Simulation summary

K₃Rh₂IrO₆ [No. 12] | r²SCAN | energy separation between the two highest valence bands: 0.12 eV
PrRhO₃ [No. 62] | r2SCAN shifted to the HSE06 gap | refractive index at 589 nm for light polarized along a: 3.09 | real part of the refractive index for E ∥ b at 589 nm: 2.93 | n (E ∥ c, λ = 589 nm): 2.99